Simulation summary

| Formula | Symmetry | System | Functional | Remark | Result |
|---|---|---|---|---|---|
| cubic ZnS (110) covered by hexagonal Be (10-10) | - | - | r2SCAN+rVV10 | - | shortest distance across 2.09 Å; interface dipole -0.170 eV |
| ordered In<sub>0.8</sub>Ga<sub>0.2</sub>N | Cmc2<sub>1</sub>, No. 36 | - | HSE06 with spin-orbit coupling where it matters, over all directions | - | electron effective mass 0.10 m_e |
| orthorhombic SrCaGe (001) covered by cubic LiI (100), coincidence cell 2 | - | - | r2SCAN+rVV10 | - | work of separation 0.590 J/m²; shortest distance across 2.53 Å; interface dipole -0.166 eV |
| Sc6Al2N | Fm-3m | compare: mixture | DFT (LDA) | - | volume in LDA 18.17 Å³ per atom; formation energy in LDA -0.801 eV per atom; largest moment on an atom in LDA 0.00 μB |
| trigonal GaPO<sub>4</sub> (0001) with a trigonal ZrS<sub>2</sub> (0001) overlayer | - | - | r2SCAN+rVV10 with HSE06 band edges | - | valence offset (film less substrate) 1.19 eV; conduction offset (film less substrate) -3.85 eV |
| P4/nmm WO3(001) on P4/nmm SnO(001) | - | - | r2SCAN+rVV10 | - | work of separation 0.554 J/m²; shortest distance across 2.98 Å; interface dipole 2.24 eV |
| cubic TbHg (110) on cubic LiBr (100) | - | - | r2SCAN+rVV10 with HSE06 band edges | this method failed a lab check: a barrier's change between two metals on one substrate; 4f levels left out | electron barrier 2.03 eV; hole barrier 4.11 eV |
| rhombohedral Ni<sub>3</sub>S<sub>2</sub> (10-11) covered by cubic Pt (100) | - | - | r2SCAN+rVV10 | - | work of separation 2.76 J/m²; shortest distance across 2.38 Å; contact potential 1.08 eV |
| hexagonal GaN (11-20) covered by cubic Cu (100) | - | - | r2SCAN+rVV10 | - | shortest distance across 2.02 Å; interface dipole -0.00147 eV |
| monoclinic YNbO<sub>4</sub> (010) covered by cubic Ag (110) | - | - | r2SCAN+rVV10 | this method failed a lab check: work of separation | work of separation 0.555 J/m² |
| hexagonal GaN (10-10) covered by orthorhombic Mg<sub>2</sub>SiO<sub>4</sub> (101) | - | - | r2SCAN+rVV10 | - | work of separation 1.76 J/m²; shortest distance across 1.93 Å; interface dipole -1.38 eV |
| P4/nmm TmOI(001) on I4/mmm Ba2ZrO4(001) | - | - | r2SCAN+rVV10 | - | work of separation 0.277 J/m²; shortest distance across 3.61 Å; interface dipole 0.0378 eV |